Computed values

As1 Cu1 K2 P1 Rb3 in R3m was studied in WC, where its volume per atom equals 31.1 Å^3/atom.
Within HSE06 hybrid DFT, a (11-20) film of tantalum nickel phosphide TaNi2P2 (≈15-Å-thick layer with the outermost Ni substituted by Co, indices in the ordered crystal's lattice basis) is found to have a theoretical band-gap energy of 0.00 eV.
Sr2CuO2ClBr in I4mm was studied in PBEsol+DMFT, where its largest paramagnetic-state d-shell local moment at long times equals 0.812 Bohr magnetons and its largest instantaneous d-electron local moment equals 0.922 Bohr magnetons.
Within BEEF-vdW, the molybdenum vanadium selenide Mo2VSe6 in Cm is found to have a magnetic moment per atom of 0.07 μ_B/atom.